Within DFT (r2SCAN), Co<sub>2</sub>HfGe (Fm-3m) is found to have a maximum local magnetic moment of 1.19 μB, a magnetization of 0.43 T, a magnitude of the spin polarisation of the Fermi-level density of states of 100 % and an energy gain of the FM state over the most stable alternative spin configuration of 142 meV per magnetic atom.